Simulation summary

RPBE//r²SCAN+rVV10 gives the etch step *Zn + *OH + HF(g) → *Zn-F + H2O(g) (HF turning OH into H2O) on hydroxylated wurtzite ZnO(0001), with 5.6 bridging OH per nm² (A = 1.08 nm² per surface cell) (remark: not checked against measurements; the polar slab has an unscreened field; the product is barely a minimum) an energy change from the separated reactants to the products as adsorbed, desorption not included of -0.81 eV and a desorption energy of the volatile product of 0.36 eV.
r²SCAN ΔSCF on r²SCAN+rVV10 geometries predicts that an S atom (in CH3O3S, which has no bond to the surface; bonded to 3 O and C; accepting an H bond from O) of reacted MeSO3H (split into CH3O3S (with no bond to the surface) and H (on O)) on hydroxylated α-Al2O3(0001) termination with 15.3 μ-OH/nm² (adsorption density 0.73 nm⁻²) (remark: not checked against measurements; other products may be lower) has a S 2p3/2 CLS (ref.: S bonded to 3 O and C in MeSO3H gas) of -2.49 eV, an initial-state part of the S 2p3/2 shift (relative to S bonded to 3 O and C in gaseous MeSO3H) of -1.43 eV and a final-state (screening) part of the S 2p3/2 shift (relative to S bonded to 3 O and C in gaseous MeSO3H) of -1.06 eV.
r²SCAN+rVV10//rev-vdW-DF2 gives SiH2Cl* dissociation to SiHCl* + H* on the NiSi(111) surface exposing both Ni and Si (remark: the same calculation in rev-vdW-DF2 missed its lab check) an activation barrier relative to the adsorbed reactant of 0.36 eV.
transition-state theory on optB88-vdW//r²SCAN+rVV10 predicts that the reaction [C4H10O3Si]H* + MoCl5 → [C4H10O3Si]MoCl4* + HCl at a full inhibitor layer of butyltrihydroxysilane (bound by Si(nBu)(OH)3 → SiC4H11O3* + ½ H2; 5.6 per nm²), less one molecule per cell, on bare TiN(100) (1.78 nm² cell, gas at 10 Pa) (remark: not checked against measurements; the adsorbed precursor is ionized, so this holds only at about one per cell; with estimated vibrations) has a log10 of the site-normalised net rate (s⁻¹) at 250 °C, parallel reactions not considered of -6.8, a log10 of the site-normalised net rate (s⁻¹) at 400 °C, parallel reactions not considered of -5.3 and a log10 of the site-normalised net rate (s⁻¹) at 550 °C, parallel reactions not considered of -4.7.
ωB97M-V//ωB97X-D3(BJ) gives the gas-phase ion-pair formation e⁻ + tBuCHO → CH3C(CH2)(CH3)CHO⁺ (rearranged) + H⁻ + e⁻ (parent molecule: 2,2-dimethylpropanal) (remark: not checked against measurements) a thermodynamic threshold (T = 0 K) of 10.19 eV.
a mean-field microkinetic model on r²SCAN+rVV10//rev-vdW-DF2 (worse than guessing on published processes) gives thermal ALD of IrSi on Si-terminated IrSi(011) (axes b < a < c) from IrCl3, then SiH3N(CH3)2 (doses: 10 Pa for 2 s then 100 Pa for 10 s, with 5 s purges) (remark: this model missed its lab check; growth from the precursor alone may be false; some by-products' volatility is assumed; saturation is unsure, as dense layers rebuild the surface; unlimited, CVD-like growth from an endless supply of gas, off the film's composition, with solid C favoured) a net Ir gain per ALD cycle at a substrate temperature of 400 °C of 1200 atoms/nm² and a net Si gain per ALD cycle at a substrate temperature of 400 °C of 2000 atoms/nm².
PBEsol + non-self-consistent spin-orbit coupling on rescaled r²SCAN geometries predicts that an unsupported (10-10) film with a thickness of 0.51 nm, made of TaN (space group P-6m2) (Ta-terminated upper face, dissimilar lower face, 4 atomic layers, I ∥ [0001] at 300 K) (remark: not checked against measurements; a lower magnetic state may have been missed) has a ballistic conductance per unit width G/W of 4.28 G₀/nm, a conductance per unit cross-section in the ballistic limit of 0.655 ×10¹⁵ S/m², a ballistic conductance per area normalized to the bulk value of 44.0 and an electrical conductivity normalized to the bulk value for the same constant relaxation time of 43.9.
LAK on r²SCAN geometries gives an O atom (bonded to 2 Ga and 1 Zn at 1.83 to 1.93 Å) in amorphous phase of In-Ga-Zn-O with 2:2:1 cation stoichiometry (undefected host, quenched structure no. 6) (remark: such values missed their lab check; a learned potential made the glass) a ¹⁷O quadrupole coupling constant (C_Q) of 5.30 MHz.
B2GP-PLYP-D3(BJ)//ωB97X-D3(BJ) predicts that the gas-phase dissociative ionization e⁻ + AlMe3(C2H4) → AlMe3⁺ + C2H4 + 2 e⁻ (remark: not checked against measurements) has a thermodynamic threshold (T = 0 K) of 9.12 eV.
r²SCAN predicts that a free-standing 0.43 nm diameter [110] nanowire of ZrN (space group Fm-3m) (4 atoms per repeat, as Zr2N2) (remark: not checked against measurements; magnetic here, unlike the bulk, perhaps spuriously) has an energy ΔE above the bulk crystalline phase (T = 0 K) of 1.665 eV atom⁻¹ and a surface excess energy based on nominal area at 0 K of 2.41 J m⁻².
HSE06 on r²SCAN+rVV10 geometries gives Pb-doped antipolar orthorhombic Pbca HfO2 with 3.12% Pb on the cation sites and 1.56% charge-compensating O vacancies on the O sites (unstressed, disorder represented by a single Hf31PbO63 quasirandom cell) (remark: not checked against measurements) a highest occupied energy level vs. that of the polar Pca2_1 polymorph, aligned on the anions of 0.02 eV and a CBM position referenced to the CBM of the polar Pca21 phase, using anion alignment of 0.01 eV.
r²SCAN+rVV10 gives a metal-ferroelectric-metal stack of (111)-oriented Pca2_1 Hf0.5Zr0.5O2 and N-terminated VN(111) at zero bias (film thickness 6 cation planes, ordered cation arrangement, misfit strain taken up by rock-salt VN, sharp interfaces, no domain walls, P measured from cubic fluorite) (remark: not checked against measurements) a bulk value of the average out-of-plane cation–anion polar shift of 0.17 angstrom.
HSE06 on r²SCAN geometries gives the perfect dislocation of 60° character in ZnSe (space group F-43m) (b = 1/2⟨110⟩, line direction ⟨110⟩, slip plane (111), lowest-energy core found, periodic dislocation dipole, core separation 19 Å) (remark: this method missed its lab check; the cell has little or no gap, so it may not be converged) a highest occupied level relative to the bulk VBM, over both cores (bulk band gap 2.42 eV) of 0.47 eV and a lowest unoccupied level relative to the bulk VBM (over both cores, bulk band gap 2.42 eV) of 0.55 eV.
r²SCAN + harmonic transition-state theory predicts that a regular Si-O bond near the interface of orthorhombic Hf0.5Zr0.5O2(100) on amorphous SiO2 (0.6 Å into the amorphous SiO2 from interface 1, total charge 0, reaction: among the atoms of Si-O + HF, a step that breaks Hf-O, Hf-O, Si-O, Si-F and O-H and forms Hf-O, Hf-O, Si-F, Si-O and O-H) (remark: one path at one site in one model; a more direct path may be much lower; may include a change elsewhere in the stack; more than one step, with one saddle converged; only H's modes are counted, with one too many at the saddle; no tunnelling; not checked against measurements) has a KIE (kH/kD) of the forward reaction at 125 °C of 1.2, a KIE (kH/kD) of the forward reaction at 400 °C of 1.1, a kr,H/kr,D at 125 °C of 1.0 and a kr,H/kr,D at 400 °C of 1.0.
PBE0-D3(BJ)//ωB97X-D3(BJ) gives the gas-phase dissociative electron attachment e⁻ + NiHBr → NiBr⁻ + H (remark: not checked against measurements; a ground state's spin is unsure) a thermodynamic threshold (T = 0 K) of 0.87 eV.
r²SCAN+rVV10 gives wurtzite AlN in which Hf replaces 4.17% of the cations and C replaces 4.17% of the anions (zero pressure, one Al46Hf2C2N46 SQS, single-domain state) (remark: this method missed its lab check) a piezoelectric modulus d33 of 7.2 pm/V, a piezoelectric modulus d31 of -2.7 pm/V, a piezoelectric modulus d15 of -2.3 pm/V and a piezoelectric strain coefficient d33,f of a laterally clamped film, along c of 5.53 pm/V.
rev-vdW-DF2//r²SCAN+rVV10 predicts that the etch step *IrF4 + *F → IrF5(g) (the Ir is an adatom, and takes F from the terrace) on Ir(111) with 8.8 F/nm² on the terrace (A = 1.02 nm² per surface cell) (remark: not checked against measurements; its electronic state is in doubt; the open-shell product is less sure) has an overall barrier including desorption (largest rise from any state to a later one) of 3.39 eV.
r²SCAN predicts that a Zn atom (bonded to 4 O; 3.28 Å from the defect) at an O vacancy (charge 0; the missing O was bonded to 1 Ga and 3 Zn; nearest metals Ga at 1.6 Å, Zn at 1.6 Å, Zn at 1.9 Å, Zn at 2.5 Å and Zn at 3.3 Å) in amorphous phase of In-Ga-Zn-O with 1:3:6 cation stoichiometry (remark: such values missed their lab check; a learned potential made the glass) has a QCC C_Q for Zn-67 of -13.9 MHz and a ηQ of 0.62.
HSE06 ΔSCF on r²SCAN geometries predicts that a Zn atom (neighbours O at 1.92, 1.97, 2.10 and 2.35 Å; H at 1.64 Å; nearest metal Zn at 2.78 Å; 1.64 Å from the defect) at an O vacancy holding two H (charge 0; as two H on metals; the missing O was bonded to 1 In and 3 Zn; nearest metals Zn at 1.9 Å, Zn at 1.9 Å, In at 2.1 Å, Zn at 2.2 Å and In at 3.6 Å) in amorphous phase of In-Ga-Zn-O with 5:1:6 cation stoichiometry (remark: not checked against measurements; a learned potential made the glass) has an EB(Zn 2p) − ⟨EB(Zn 2p, defect-free film)⟩ of -0.04 eV.
r²SCAN gives interstitial O diffusion in TiB2 (space group P6/mmm) (rate-limiting transition state for 3D diffusion, O adjacent to 2 B) (remark: rough, from a coarse k-mesh) a relaxation volume of 12.9 Å³.
ωB97M-V//ωB97X-D3(BJ) predicts that the gas-phase protolysis Pt(MeCp)(CH3)3 + N2H4 → Pt(NH2NH)(MeCp)(CH3)2 + CH4 has an Eckart-barrier tunneling enhancement factor at the highest saddle point at 100 °C of 9.4, an Eckart-barrier tunneling enhancement factor at the highest saddle point at 200 °C of 3.2, an Eckart-barrier tunneling enhancement factor at the highest saddle point at 300 °C of 2.1 and an Eckart-barrier tunneling enhancement factor at the highest saddle point at 400 °C of 1.7.
DD-PBE0 gives interstitial H in amorphous In-Ga-Zn oxide (In:Ga:Zn = 3:1:2) (remark: a learned potential made the glass; not checked against measurements) a site-to-site standard deviation of the minimum single-hop proton migration barrier to another O, q = +1 of 0.22 eV.
r²SCAN predicts that an O vacancy (charge +1; the missing O was bonded to 2 In and 1 Ga; nearest metals Ga at 1.9 Å, In at 2.1 Å, In at 3.0 Å, Ga at 3.7 Å and Ga at 3.7 Å) in InGaZnO4 (amorphous) (remark: not checked against measurements; a learned potential made the glass; it may ionize in a larger cell; this form is never the stable one in HSE06) has a standard deviation of the full EPR spectrum due to In, Ga and H hyperfine splittings of 106.7 mT, an rms width of the whole ESR spectrum from In, Ga and H hyperfine coupling with the dominant nucleus omitted of 69.8 mT and a normalized participation ratio of the spin density (~170-atom cell) of 0.042.
r²SCAN+rVV10 gives single Ti atom on freestanding pristine graphene (saddle-point geometry for through-sheet diffusion) an out-of-plane distance from the center plane of the sheet of 0.43 angstrom, a q_Bader(Ti) of 1.77 e, a minimum Ti–C separation of 1.93 angstrom and a sheet distortion energy (E_dist) of 13.18 eV.
r²SCAN+rVV10 gives the reaction Hf* + 4 F* + Hacnac(g) → Hf vacancy + HfF3(acnac)(g) + HF(g) (acnac = 4-iminopent-2-en-2-olate) at a top Hf atom (originally bonded to 6 F) on HfF4 (100) (A = 1.52 nm² per surface cell) (remark: this method missed its lab check on which materials etch) an overall reaction energy per removed atom of 3.39 eV.
RPBE//rev-vdW-DF2 predicts that HI* on Al-terminated Al3Ta(110) (remark: the same calculation in rev-vdW-DF2 missed its lab check; some starts fell apart, so it may be short-lived) has an adsorption energy ΔE_ads (exothermic negative) of 0.01 eV.
Experiment gives NiP2 (Pa-3) a = 5.483 Å (pyrite, 298 K). r²SCAN gives cubic NiP2 (space group Pa-3) a unit-cell edge length a of 5.441 angstrom.
ωB97M-V/SMD//B3LYP-D4 predicts that Ge–Si bond cleavage in GeH(OH)2-SiH3 (a cluster model of SiGe) by OH⁻ in aqueous solution (explicit solvation by 3 further H2O, 1 mol dm⁻³ etchant, by an associative mechanism) (remark: this method missed its lab check) has a ΔEel(separated reactants → product complex) of -76.2 kJ/mol.
HSE06 on r²SCAN geometries gives a Zn atom (bonded to 4 O at 1.97 to 2.11 Å) in amorphous phase of In-Ga-Zn-O with 1:3:2 cation stoichiometry (undefected host, quenched structure no. 4) (remark: such values missed their lab check; a learned potential made the glass; the sign means little, as η is near 1) a QCC C_Q for Zn-67 of 15.2 MHz.
ωB97M-V//PBE0-D3(BJ) gives the gas-phase reaction NbBr5 + NH3 → NbBr4(NH2) + HBr (remark: not checked against measurements; the barrier from the reactants' complex may be much higher) an apparent enthalpy barrier of the single step at 298 K, relative to infinitely separated reactants of 35.2 kJ/mol, a ΔG‡ (298 K, 1 bar), one step, relative to separated reactants of 79 kJ/mol, a ΔG‡ (500 K, 1 bar), one step, relative to separated reactants of 110 kJ/mol and a ΔG‡ (700 K, 1 bar), one step, relative to separated reactants of 141 kJ/mol.
ωB97X-D3(BJ) predicts that the transition state of the gas-phase protolysis CoCp2 + CH3OH → Co(CH3O)Cp + CpH (doublet pathway) has an imaginary frequency ν‡ (absolute value) of 939 cm-1, a Hirshfeld fragment charge (first reactant) of 0.08 e and a net unpaired spin population on the atoms from the first reactant of 0.99.
r²SCAN gives wurtzite-type AlN with magnesium substituted on 8.33% and zirconium on 8.33% of the cation sites (unstressed, disorder represented by a single Al40Mg4Zr4N48 quasirandom cell) (remark: the same calculation in r2SCAN+rVV10 missed its lab check) a thickness coupling coefficient kt² of 10.3 %.